DFT results

RPBE ΔSCF on r²SCAN+rVV10 geometries predicts that a Sb atom (bonded to 3 Cl, and to Cu of the surface) of intact adsorbed SbCl3 on clean Cu(111) surface (surface coverage 1.14 nm⁻²) (remark: its lab check passed, but had no case like this; its calibration, in a metal, may not carry over; at best metastable, as a reacted form is lower) has a core-level Sb 3d5/2 binding energy (from the Fermi level, calibrated to one measured line) of 529.56 eV.